With r²SCAN+U, we obtain for K2CoNpO6 [I4/mmm, #139] a n(Np 5f) per atom summed over filled states of 3.6, a centroid of the occupied Np 5f PDOS (E_VBM = 0) of -1.87 eV, a n(O 2p) per atom summed over filled states of 4.7 and a centroid of the occupied O 2p PDOS (E_VBM = 0) of -2.62 eV.
Calculations on LaYSc3 [C2/m, #12] with r2SCAN yield a n(Sc 3d) per atom summed over filled states of 1.7 and an E_F-referenced center of mass of the occupied Sc 3d partial DOS of -0.86 eV.
With r2SCAN, we obtain for La2Cu3Ga4Sn [P-4m2, #115] a n(La 5d) per atom summed over filled states of 2.3, an E_F-referenced center of mass of the occupied La 5d partial DOS of -2.35 eV, a n(La 4f) per atom summed over filled states of 0.2, an E_F-referenced center of mass of the occupied La 4f partial DOS of -1.73 eV, a n(Cu 3d) per atom summed over filled states of 9.7 and an E_F-referenced center of mass of the occupied Cu 3d partial DOS of -3.28 eV.
With r2SCAN, we obtain for YMnC2 [P63/mmc] a n(Y 4d) per atom summed over filled states of 2.1, an E_F-referenced center of mass of the occupied Y 4d partial DOS of -3.45 eV, a n(Mn 3d) per atom summed over filled states of 5.5, an E_F-referenced center of mass of the occupied Mn 3d partial DOS of -2.75 eV, a n(C 2p) per atom summed over filled states of 3.4 and an E_F-referenced center of mass of the occupied C 2p partial DOS of -4.79 eV.
Calculations on Ni2Mn3Cr(PO4)6 [P1, #1] with r²SCAN+U yield a n(P 3p) per atom summed over filled states of 1.0, a centroid of the occupied P 3p PDOS (E_VBM = 0) of -6.18 eV, a n(O 2p) per atom summed over filled states of 5.0 and a centroid of the occupied O 2p PDOS (E_VBM = 0) of -4.02 eV.
Calculations on Ca2Mn2C3 [C2/m] with r2SCAN yield a n(Mn 3d) per atom summed over filled states of 5.8, an E_F-referenced center of mass of the occupied Mn 3d partial DOS of -2.94 eV, a n(C 2p) per atom summed over filled states of 3.6 and an E_F-referenced center of mass of the occupied C 2p partial DOS of -3.56 eV.
Calculations on YAgS2 [R-3m, #166] with r²SCAN+rVV10 yield a n(Ag 4d) per atom summed over filled states of 9.8, a centroid of the occupied Ag 4d PDOS (E_VBM = 0) of -2.96 eV, a n(Y 4d) per atom summed over filled states of 1.7, a n(S 3p) per atom summed over filled states of 4.8 and a centroid of the occupied S 3p PDOS (E_VBM = 0) of -2.06 eV.
With r2SCAN, we obtain for MgHfPt2Al2 [P-3m1, #164] a n(Hf 5d) per atom summed over filled states of 3.1, an E_F-referenced center of mass of the occupied Hf 5d partial DOS of -2.84 eV, a n(Pt 5d) per atom summed over filled states of 9.0, an E_F-referenced center of mass of the occupied Pt 5d partial DOS of -4.05 eV, a n(Al 3p) per atom summed over filled states of 2.5 and an E_F-referenced center of mass of the occupied Al 3p partial DOS of -3.56 eV.
With r²SCAN+rVV10, we obtain for C8H8CuF6N4Sb [P-1, #2] a n(C 2p) per atom summed over filled states of 2.4, a centroid of the occupied C 2p PDOS (E_VBM = 0) of -5.91 eV, a n(N 2p) per atom summed over filled states of 3.2, a centroid of the occupied N 2p PDOS (E_VBM = 0) of -5.32 eV, a n(H 1s) per atom summed over filled states of 0.6 and a centroid of the occupied H 1s PDOS (E_VBM = 0) of -6.79 eV.
Calculations on Mg14GaSb [Amm2] with r2SCAN yield a n(Sb 5p) per atom summed over filled states of 4.4 and an E_F-referenced center of mass of the occupied Sb 5p partial DOS of -3.50 eV.
Calculations on Mg5AgAu2 [Pbam, #55] with r2SCAN yield a n(Ag 4d) per atom summed over filled states of 9.9, an E_F-referenced center of mass of the occupied Ag 4d partial DOS of -5.58 eV, a n(Au 5d) per atom summed over filled states of 9.8 and an E_F-referenced center of mass of the occupied Au 5d partial DOS of -5.02 eV.
With r²SCAN+U+rVV10, we obtain for Ra2NiCl6 [Fm-3m, #225] a n(Ni 3d) per atom summed over filled states of 8.3, a centroid of the occupied Ni 3d PDOS (E_VBM = 0) of -3.02 eV, a n(Cl 3p) per atom summed over filled states of 5.7 and a centroid of the occupied Cl 3p PDOS (E_VBM = 0) of -2.11 eV.